Calculated properties

[CrCl5(H2O)]2- (solvent: water), octahedral quartet, three unpaired electrons | ωB97M-V/SMD//B3LYP-D4 with no outer waters | lowest Cr–Cl bond order (Wiberg) 0.46 | maximum Cr–Cl Wiberg bond index 0.56 | Wiberg bond index (WBI) of the Cr–water bond 0.24